DFT results

RPBE ΔSCF on r²SCAN+rVV10 geometries run on bare TiN(100) surface, C atom (bonded to 2 H, C and Ga) of intact adsorbed GaEt3, θ = 0.86 nm⁻² (remark: not checked against measurements; the hole is probably overscreened in this small cell) finished: core-level C 1s binding-energy shift (relative to C bonded to 2 H, C and Ga in gaseous GaEt3, after adding the adsorbate-free surface's work function) = -2.08 eV
GGA-PBEsol run on δ-Ga3Ni5, axes labelled so that a is shorter than b (remark: not checked against measurements) finished: AFS (sum of spin-up and spin-down) = 23.8 Å⁻², ⟨vF⟩ = 4.28 ×10⁵ m/s, Fermi-level DOS per atom = 0.491 states/(eV atom)
transition-state theory on HSE06-D3(BJ)//r²SCAN+rVV10 run on a-Al2O3 with a surface OH coverage of 7.2 per nm², reaction O-H* + Ru(chd)(CO)3 → O-Ru(CO)3(chd·H)* (Ru(chd)(CO)3 = tricarbonyl(1,3-cyclohexadiene)ruthenium), 1.11 nm² supercell, gas pressure 10 Pa (remark: r2SCAN+rVV10 missed its lab check on sticking probabilities; a lower path may exist; one patch of a glass that a learned potential made; the slab has a lower form; with estimated vibrations) finished: log10[k(250 °C)/s⁻¹] for the adsorbed precursor state reacting = -5.6
r²SCAN+rVV10 run on bare Cu(100) following bromine adsorption, 7.9 × 10¹⁴ cm⁻² Br added, reaction Br(g) → Br(surface), surface unit cell of 1.01 nm² (remark: this method missed its lab check) finished: mean reaction energy between zero coverage and this coverage = -3.37 eV
r²SCAN on r²SCAN+rVV10 geometries run on gaseous dicobalt hexacarbonyl tert-butylacetylene (CCTBA), C atom (bonded to H, C and 2 Co), gas phase, single molecule finished: ground-state Bader charge of C = -0.36 e, Bader charge of C with the core hole (hole charge included) = -1.25 e
r²SCAN+rVV10 run on initially bare AlN(10-10) after substitution of 4.3 N per nm², each by 3 Cl, surface unit cell of 0.93 nm² (remark: a rebuilt layer, which a real surface needn't reach) finished: vacuum-referenced VBM of the slab's upper half = -7.34 eV, lowest unoccupied eigenvalue of the upper half of the slab, aligned to the vacuum level = -3.22 eV
DFT-LDA run on R-type WS2/MoS2 heterobilayer (WS2 on top) with AbA CaC stacking, sites lettered from the bottom, anions in capitals, strained to a common lattice, in an applied vertical field D/ε0, positive upward, atoms held fixed, steps are vacuum above minus below, without the applied field's own drop (remark: not checked against measurements) finished: potential step at an applied field of -2 V/nm = -1944.1 mV, potential step at an applied field of -1 V/nm = -909.8 mV, potential step at an applied field of -0.4 V/nm = -289.3 mV, potential step at an applied field of 0 V/nm = 124.4 mV, potential step at an applied field of 0.4 V/nm = 538.0 mV, potential step at an applied field of 1 V/nm = 1158.7 mV
transition-state theory on ωB97M-V//PBE0-D3(BJ) run on gas-phase reaction SiH3(NHMe) → SiH2 + MeNH2 (remark: not checked against measurements) finished: log10 of the high-pressure-limit rate constant in s⁻¹ at 200 °C = -19.1, log10 of the high-pressure-limit rate constant in s⁻¹ at 300 °C = -13.4, log10 of the high-pressure-limit rate constant in s⁻¹ at 400 °C = -9.5
transition-state theory on r²SCAN+rVV10 run on fluorinated silicate glass (SiOF) containing 7 at.% F (Si36F8O68 cell), one HF molecule, at the migration bottleneck of one glass model, inside a ring with 8 Si and 8 O members, centred 2.23 Å from the nearest atom before gas insertion, tightest contact 1.76 Å from guest H to host O (remark: not checked against measurements; the glass is a bond-switching model; uncertain by an order of magnitude or more; a real film may be far more permeable) finished: log10(P in mol/m/s/Pa) for the given cell, dilute-gas regime, 200 °C = -14.0, log10(P in mol/m/s/Pa) for the given cell, dilute-gas regime, 400 °C = -14.2, log10(P in mol/m/s/Pa) for the given cell, dilute-gas regime, 900 °C = -14.3
DD-r²SCAN run on beta-silicon nitride, yttrium dopant on a silicon site, spin magnetic moments of 2 and 1 μB in charge states +1 and 0, respectively (remark: it has rearranged away from the named sites; such values missed their lab check) finished: Eem^vert (e⁻ capture, initial q = +1) = 5.09 eV, vertical absorption energy for exciting an electron from the defect at charge 0 to the conduction band = 6.91 eV, vertical photoionisation energy for hole release from charge state +1 = 1.87 eV
RPBE run on single rhodium atom on the (111) face of aluminum, adsorbate–surface reactions permitted (remark: the same calculation in r2SCAN+rVV10 missed its lab check; it reacts with the surface, and a lower structure may well be missing) finished: adatom adsorption energy vs. free atom, sign chosen so that positive means bound = 5.20 eV
r²SCAN run on thallium monotelluride (TlTe) (No. 140) (remark: without dispersion, so weakly bound layers or chains may lie too far apart) finished: lattice parameter along the a axis = 13.174 Å, lattice constant c = 6.207 Å; vs expt.: a = 12.95, c = 6.18 Å (W5Si3 derivative)
harmonic free energies on rev-vdW-DF2 run on layer of adsorbed NO on Si/Ti-terminated C54-phase TiSi2(131) (lattice parameters a < b < c), 1.11 nm² surface supercell (remark: not checked against measurements; rough, and ignores reactions; a lower bound, as no denser layer was counted) finished: equilibrium coverage at 200 °C and 10 Pa NO = 10.9 per nm², equilibrium coverage at 300 °C and 10 Pa NO = 7.2 per nm², equilibrium coverage at 400 °C and 10 Pa NO = 7.2 per nm²
PBEsol ΔSCF on r²SCAN+rVV10 geometries run on amorphous Si2N2O with 1.7 NH2, 3.4 OH and 3.4 NH per nm², surface N atom (bonded to H and 2 Si; 1.9 Å below the surface's top heavy atom; one of 3 alike) (remark: its lab check passed, but had no case like this; one small patch, and a learned potential made the glass; the surface is metastable, as it has a lower form) finished: vacuum-referenced N 1s core-level binding energy calibrated against one experimental peak = 402.59 eV, N 1s BE shift from the substrate signal = 0.29 eV
optB88-vdW//rev-vdW-DF2 run on MoO2I adsorbed on Mo(110) precovered with 10.7 O per nm², 1.12 nm² cell (remark: the same calculation in rev-vdW-DF2 missed its lab check on clean surfaces; the layer rearranges into a higher form than its reference, and a lower one may exist; the layer has a lower arrangement that the search missed) finished: binding energy to the surface (negative if bound) = -4.08 eV
HSE06 ΔSCF on r²SCAN geometries run on zincblende indium phosphide, defect pair of a hydrogen interstitial defect and a vacancy on the indium sublattice, charge -2, atom: In with 4 P at 2.52 to 2.60 Å, 4.1 Å from the defect (remark: such values missed their lab check, which had only other elements; one k-point can split like atoms by about 0.3 eV) finished: In 3d core-level shift relative to the perfect crystal = -0.66 eV
RPBE on r²SCAN geometries run on substitutional magnesium on an titanium site in a-TiSi, unweighted average over sites (remark: not checked against measurements; a learned potential made the glass; sites were chosen for an easy hop of the host's atom) finished: vacancy-mediated migration barrier into an adjacent Ti vacancy = 0.37 eV
r²SCAN+rVV10 run on Ti-alloyed polar Pca2₁ HfO2 with Ti on 6.25% of cation sites, Hf30Ti2O64 SQS (one configuration), (111) film strained biaxially by 0%, collective polarization reversal with role reversal of polar and spacer layers finished: saddle-point volume per cation site = 34.45 Å³, calculated E_gap (at the transition state) = 3.84 eV
r²SCAN on HSE06 geometries run on zircon-type hafnium silicate, oxygen divacancy, charge +1, spin 1/2, about C2v symmetry, nucleus: O with 1 Si at 1.65 Å and 2 Hf at 2.10 to 2.25 Å, 3.81 Å from the atom with the most spin, mean of 2 alike finished: site spin magnetisation (Voronoi-cell integration) = 0.032 electrons
LAK on r²SCAN+rVV10 geometries run on 2H-MoSe2 (space group P63/mmc) doped with 2.0×10²¹ cm⁻³ tantalum occupying 12.5% of the molybdenum sites, bulk layered material, ordered neutral dopants, lattice constants fixed at pristine r2SCAN+rVV10 values, SOC neglected (remark: not checked against measurements) finished: Fermi level depth below the valence band maximum (undoped host, rigid-band approximation, same hole concentration) = 0.464 eV, rigid-band density of states at the Fermi level of the undoped host at the same hole concentration = 1.3e+22 per eV per cm³
r²SCAN+rVV10 run on a-HfO2 with a surface OH coverage of 6.7 per nm², H2O adsorbed on a full inhibitor layer of trimethoxy(propyl)silane (bound by Si(nPr)(OMe)3 + H* → SiC5H13O2* + CH4O; 2.5 per nm²), 1.19 nm² surface unit cell (remark: one patch of a glass that a learned potential made) finished: nearest-neighbour distance from the molecule's O to surface Hf = 2.42 Å, net Bader charge on the adsorbed molecule = 0.02 e
rev-vdW-DF2 on r²SCAN+rVV10 geometries run on one Pd atom on ideal, vacancy-free freestanding monolayer graphene (remark: the same calculation in r2SCAN+rVV10 missed its lab check) finished: E_bind at the most favourable binding site, free-atom reference, positive when bound = 1.30 eV, energy at the top of the pass-through barrier, relative to the atom far from the sheet = 8.56 eV
PW6B95-D3(BJ)//ωB97X-D3(BJ) run on product complex of the gas-phase ligand exchange Rh(C2H4)2Cp + AlH3 → RhH(C2H4)2 + AlH2Cp, 2S+1 = 1 (remark: not checked against measurements) finished: enthalpy relative to the separated reactants at 298 K = -80.3 kJ mol⁻¹
r²SCAN run on fluorite-type cobalt disilicide, defect pair of a vacancy on the cobalt sublattice and a palladium dopant on a cobalt site, at the global minimum of its migration energy profile (remark: not checked against measurements) finished: P_min, lowest principal value of the elastic dipole tensor Pij (P > 0 for expansion) = 3.6 eV, intermediate eigenvalue of the elastic dipole tensor (positive for lattice expansion) = 5.0 eV, highest principal component of the elastic dipole tensor, P_max (positive for expansion of the host) = 5.4 eV